Calculated properties

When gaseous Mo(MeCp)(CO)⁺ (triplet, cation of: carbonyl(methylcyclopentadienyl)molybdenum) is calculated with ωB97X-D3(BJ), the minimum center–ligand bond length r(Mo–C) is 2.054 Å, the largest Mo–C separation between centre and ligand is 2.311 Å and the C-Mo-MeCp angle is 114 degrees.